DFT-r2SCAN gives lithium thiophosphate (Pmn2_1) a crystal density of 1.90 g/cm^3, a signed distance to the hull of all other phases (positive above) of -27 meV per atom and an atomization energy per atom of 3.57 eV/atom.
DFT-PBE predicts that BaLa2FeO5 (I4/mcm) has a net magnetic moment μ of 0.44 Bohr magnetons per atom.
r²SCAN+rVV10 predicts that Ba2YGaTe5 (Cmc2_1) has a crystal density of 5.58 g/cm^3, a signed distance to the hull of all other phases (positive above) of 0 meV per atom and an atomization energy per atom of 4.26 eV/atom.
r²SCAN with spin-orbit coupling gives PbThF6 (P-6) a VBM spin splitting (r2SCAN) of 0.000 meV, a r2SCAN-calculated Rashba SOC parameter α of the VB edge of 0.00 eV Å, a r²SCAN spin-splitting energy ΔE at the CBM of 327 meV and a r2SCAN VBM valley splitting of 0.000 meV.
DFT-r2SCAN gives Tl3AsO4 (P63) a crystal density of 7.25 g/cm^3, a signed distance to the hull of all other phases (positive above) of -91 meV per atom and an atomization energy per atom of 3.75 eV/atom.
DFT-r2SCAN gives ZnBe2N2 (R-3m) a cell volume per atom of 8.9 Å^3/atom.
HSEsol predicts that Li4LaBr5 (R3m) has a calculated band gap of 0.00 eV.
r²SCAN+rVV10 predicts that 1T-Sc2CCl2 has a crystal density of 3.18 g/cm^3, a signed distance to the hull of all other phases (positive above) of -59 meV per atom and an atomization energy per atom of 5.63 eV/atom.
r²SCAN+rVV10 gives YZrI6 (P-1) a heat of formation of -1.34 eV/atom.
DFT-r2SCAN gives Ba2TiVO6 (P4/mmm) a cell volume per atom of 12.5 Å^3/atom.
r²SCAN+U predicts that AgCoF5 (P2/m) has a highest magnetic moment on any atom of 3.10 μB, a saturation magnetization of 0.00 T and an energy change from FM to the most stable non-FM ordering of -184 meV per magnetic atom.
r²SCAN+U predicts that ZnMnO2 (Pmn21) has a crystal density of 5.03 g/cm^3 and a signed distance to the hull of all other phases (positive above) of 14 meV per atom.